Simulation summary

formula & system & functional & remark & result \\
\hline
5-layer stack of WS2 in AbA BcB CbC BaB AbA stacking & stacking sequence read from the bottom up, capital letters denote anions & HSE06 on r2SCAN+rVV10 geometries & not checked against measurements & conduction band minimum at K relative to the top vacuum level -3.898 eV; fraction of the CBM probability density in layer 1 from the bottom 100 %; fraction of the CBM probability density in layer 2 from the bottom 0.00 %; fraction of the CBM probability density in layer 3 from the bottom 0.00 %; fraction of the CBM probability density in layer 4 from the bottom 0.00 %; fraction of the CBM probability density in layer 5 from the bottom 0.00 % \\
5-layer stack of WSe2 in AbA BcB CaC AcA CaC stacking & stacking sequence read from the bottom up, capital letters denote anions & r2SCAN+rVV10 & not checked against measurements & E_CBM(0.53 Γ→K) − E_vac (top side) -3.851 eV; fraction of the CBM probability density in layer 1 from the bottom 14 %; fraction of the CBM probability density in layer 2 from the bottom 27 %; fraction of the CBM probability density in layer 3 from the bottom 28 %; fraction of the CBM probability density in layer 4 from the bottom 23 %; fraction of the CBM probability density in layer 5 from the bottom 8 % \\
5-layer stack of BN in Ab Ba Ab Ba Ab stacking & stacking sequence read from the bottom up, capital letters denote anions & HSE06 on r2SCAN+rVV10 geometries & not checked against measurements & E_CBM at M w.r.t. the vacuum above the top surface -1.030 eV; fraction of the CBM probability density in layer 1 from the bottom 6 %; fraction of the CBM probability density in layer 2 from the bottom 25 %; fraction of the CBM probability density in layer 3 from the bottom 36 %; fraction of the CBM probability density in layer 4 from the bottom 25 %; fraction of the CBM probability density in layer 5 from the bottom 6 % \\
5-layer stack of MoS2 in AbA CaC AbA BaB AcA stacking & stacking sequence read from the bottom up, capital letters denote anions & rev-vdW-DF2 with spin-orbit coupling & not checked against measurements & E_CBM(0.53 Γ→K) − E_vac (top side) -4.680 eV; fraction of the CBM probability density in layer 1 from the bottom 12 %; fraction of the CBM probability density in layer 2 from the bottom 39 %; fraction of the CBM probability density in layer 3 from the bottom 31 %; fraction of the CBM probability density in layer 4 from the bottom 14 %; fraction of the CBM probability density in layer 5 from the bottom 3 % \\
5-layer stack of GaSe in AbbA CaaC AbbA CaaC AbbA stacking & stacking sequence read from the bottom up, capital letters denote anions & r2SCAN+rVV10 & not checked against measurements & CBM energy at the Γ point referenced to the top-surface vacuum level -3.809 eV; fraction of the CBM probability density in layer 1 from the bottom 13 %; fraction of the CBM probability density in layer 2 from the bottom 23 %; fraction of the CBM probability density in layer 3 from the bottom 28 %; fraction of the CBM probability density in layer 4 from the bottom 23 %; fraction of the CBM probability density in layer 5 from the bottom 13 % \\